## P4SiSr3 (#62)
DFT-r2SCAN results
single-axis rms displacement u_rms (Sr, 0 K): 0.045 Å
single-axis rms displacement u_rms (Si, 0 K): 0.050 Å
single-axis rms displacement u_rms (P, 0 K): 0.053 Å

## C6H6N4O3Pb (P-1), holes
r2SCAN + spin-orbit coupling results
Seebeck coefficient α for a doping density of 1e+18/cm³ at 300 K: 698 μV/K
Seebeck coefficient α for a doping density of 1e+19/cm³ at 300 K: 500 μV/K
Seebeck coefficient α for a doping density of 1e+20/cm³ at 300 K: 303 μV/K
Seebeck coefficient α for a doping density of 1e+21/cm³ at 300 K: 112 μV/K

## O6SnTa2 (#12), mobile electrons
HSE06 + spin-orbit coupling results
Seebeck coefficient α for a doping density of 1e+18/cm³ at 300 K: -589 μV/K
Seebeck coefficient α for a doping density of 1e+19/cm³ at 300 K: -392 μV/K
Seebeck coefficient α for a doping density of 1e+20/cm³ at 300 K: -208 μV/K
Seebeck coefficient α for a doping density of 1e+21/cm³ at 300 K: -62 μV/K

## BaIn2Se2Te2 (#66), evaluated at temperature T = 600 K
r2SCAN+rVV10 results
frequency below which phonons contribute 50% of κL: 26 cm^-1
frequency below which phonons contribute 90% of κL: 82 cm^-1

## Ba3GeMgN4 (#52), evaluated at temperature T = 600 K
DFT-r2SCAN results
phonon thermal conductivity in the a direction inside one 100 nm grain: 1.0 W m⁻¹ K⁻¹
lattice thermal conductivity along the b axis within a single 100 nm grain: 1.6 W m⁻¹ K⁻¹
lattice thermal conductivity along the c axis within a single 100 nm grain: 0.90 W m⁻¹ K⁻¹

## ordered YAs0.8P0.2 (#87)
DFT-r2SCAN results
Tc assuming an effective Coulomb repulsion μ* of 0.10: 0.00 K
Tc assuming an effective Coulomb repulsion μ* of 0.16: 0.00 K

## NaFeGe2O6 (C2/c), at 600 K
r2SCAN+U results
median mean free path of heat-carrying phonons: 6.1 nm
median phonon group velocity (heat-carrying modes): 3.2 km/s
median heat-carrier lifetime: 1.8 ps

## Bi3InS6 (#36)
r2SCAN+rVV10 and r2SCAN results
remark: signs depend on the cell's orientation
piezoelectric modulus e15: -2.71 C m⁻²
piezoelectric modulus e24: -0.64 C m⁻²
piezoelectric modulus e31: -1.62 C m⁻²
piezoelectric modulus e32: -1.24 C m⁻²
piezoelectric modulus e33: 0.79 C m⁻²

## CrO4W (#65), evaluated at temperature T = 300 K
r2SCAN+U results
cubic force at classical thermal amplitudes (% of harmonic): 13
Γ_4ph as a percentage of Γ_total for heat-carrying phonons: 3
percentage of κ_lat carried by phonon coherences: 1

## Cr3Mg2S8Sc (#166), evaluated at temperature T = 600 K
DFT-r2SCAN results
cubic force at classical thermal amplitudes (% of harmonic): 23
Γ_4ph as a percentage of Γ_total for heat-carrying phonons: 10
percentage of κ_lat carried by phonon coherences: 5

## sulvanite-type Cu3TaS4 (P-43m)
DFT-r2SCAN results
remark: signs depend on the cell's orientation
optical-phonon contribution to the Pockels tensor element r41: -0.12 pm/V

## As2LaO2YZn2 (#99)
DFT-r2SCAN results
La-projected mean phonon frequency: 134 cm^-1
Y-projected mean phonon frequency: 163 cm^-1
Zn-projected mean phonon frequency: 132 cm^-1
As-projected mean phonon frequency: 151 cm^-1
O-projected mean phonon frequency: 390 cm^-1